With r2SCAN+rVV10, we obtain for K2SnAs2 in Ibam a Debye mean of the sound speeds of 1.66 km/s, a highest sound speed in any direction of 3.88 km/s, a lowest sound speed in any direction of 0.85 km/s, an acoustic impedance of a polycrystal of 10.8 MRayl and a least lattice thermal conductivity at 300 K by Cahill's model of 0.32 W/(m K).
With r2SCAN+rVV10, we obtain for orthorhombic iron disulfide a Debye mean of the sound speeds of 5.79 km/s, a highest sound speed in any direction of 9.29 km/s, a lowest sound speed in any direction of 4.65 km/s, an acoustic impedance of a polycrystal of 41.5 MRayl and a least lattice thermal conductivity at 300 K by Cahill's model of 1.39 W/(m K).
Calculations on SrLaBr5 in P21/c with r²SCAN yield a Debye mean of the sound speeds of 1.85 km/s, a highest sound speed in any direction of 3.47 km/s, a lowest sound speed in any direction of 1.22 km/s, an acoustic impedance of a polycrystal of 14.8 MRayl and a least lattice thermal conductivity at 300 K by Cahill's model of 0.35 W/(m K).
Calculations on BaPt4Ge12 in Im-3 with PBE (remark: metallic, and in good metals electrons carry most of the heat) yield a Debye mean of the sound speeds of 1.37 km/s, a highest sound speed in any direction of 4.01 km/s, a lowest sound speed in any direction of 0.91 km/s, an acoustic impedance of a polycrystal of 31.6 MRayl and a least lattice thermal conductivity at 300 K by Cahill's model of 0.44 W/(m K).
Calculations on Y3PaC2H4 in P-3m1 with r²SCAN (remark: metallic, and in good metals electrons carry most of the heat) yield a Debye mean of the sound speeds of 3.75 km/s, a highest sound speed in any direction of 6.05 km/s, a lowest sound speed in any direction of 3.13 km/s, an acoustic impedance of a polycrystal of 37.1 MRayl and a least lattice thermal conductivity at 300 K by Cahill's model of 1.06 W/(m K).
With r²SCAN, we obtain for BaAl2S4 in I422 a Debye mean of the sound speeds of 2.95 km/s, a highest sound speed in any direction of 6.10 km/s, a lowest sound speed in any direction of 2.17 km/s, an acoustic impedance of a polycrystal of 13.8 MRayl and a least lattice thermal conductivity at 300 K by Cahill's model of 0.60 W/(m K).
With r2SCAN+rVV10, we obtain for beryllium fluoride in P1 a Debye mean of the sound speeds of 3.05 km/s, a highest sound speed in any direction of 5.69 km/s, a lowest sound speed in any direction of 2.04 km/s, an acoustic impedance of a polycrystal of 7.1 MRayl and a least lattice thermal conductivity at 300 K by Cahill's model of 0.83 W/(m K).
With r²SCAN, we obtain for K2UO4 in Pbam a Debye mean of the sound speeds of 2.49 km/s, a highest sound speed in any direction of 6.48 km/s, a lowest sound speed in any direction of 1.79 km/s, an acoustic impedance of a polycrystal of 22.1 MRayl and a least lattice thermal conductivity at 300 K by Cahill's model of 0.69 W/(m K).